Simulation summary

formula, space group, method, 450 nm reflectance [%], 550 nm reflectance [%], 633 nm reflectance [%], 650 nm reflectance [%]
Au4Y3, "R-3, no. 148", DFT-r2SCAN, 40, 59, 66, 68
CuIn3Mg3Rh2, "P-62m, no. 189", DFT-r2SCAN, 52, 64, 70, 71
IrNiZr, "P63/mmc, no. 194", DFT-r2SCAN, 48, 52, 54, 54
AlTaV2, "P4/mmm, no. 123", DFT-r2SCAN, 48, 55, 54, 54